Computed values

| Crystal | Space group | Case | Method | Remark | Surface energy [J/m2] | observed |
|---|---|---|---|---|---|---|
| Cd2SSe | R3m | (11-20) surface, 4.2 Å film | PET-OMAD-S+D3(BJ) (machine-learned potential) | - | 0.5 | - |
| rutile-type ZrO2 | P42/mnm | (100) surface, 9.7 Å film | r²SCAN | - | 1.3 | ZrO2 (monoclinic, P21/c): mean surface energy 3.4 J/m² (surface enthalpy, anhydrous surface, averaged over facets, calorimetry on nanoparticles) |
| HfSnSe4 | I41/a | (001) surface, 6.9 Å film | PBE | - | 0.3 | - |
| (010) HfIn surface | No. 62 | thickness t = 4.1 Å | PBE | doubtful: it includes the strain energy of another functional's geometry | 1.2 | - |
| (11-20) Ge3C surface | No. 156 | thickness t = 8.9 Å | LDA | - | 0.6 | - |
| (110) CoAu surface | No. 123 | thickness t = 5.9 Å | r²SCAN | doubtful: it includes the strain energy of another functional's geometry | 1.4 | - |
| Fe2Ni3 | C2/m | (100) surface, 7.2 Å film | PBE | - | 2.2 | - |
| (100) YSc5N6 surface | No. 12 | thickness t = 6.9 Å | r²SCAN | doubtful: it includes the strain energy of another functional's geometry | 1.5 | - |